First-principles data

InP with an a-P0.9Ta0.1O2.5 overlayer was studied in r2SCAN meta-GGA (remark: a learned potential made the glass; this method failed its lab check), where its density ρ of the insulating film equals 2.256 g/cm3 and its insulator ε∞ equals 2.080.